Calculated properties

| crystal | case | theory | remark | net Ru growth per cycle (200 °C) [atoms/nm²] | net Ru growth per cycle (300 °C) [atoms/nm²] |
|---|---|---|---|---|---|
| thermal ALD of ruthenium on Ru(0001) with RuH2(PF3)4 as the precursor, followed by O3 and then H2 | doses: 10 Pa for 2 s then 100 Pa for 10 s then 100 Pa for 10 s, with 5 s purges | a mean-field microkinetic model on RPBE//rev-vdW-DF2 (worse than guessing on published processes) | this model missed its lab check; no growth of Ru; that may be false, as this functional puts deposition too far uphill | 0.00 | 0.00 |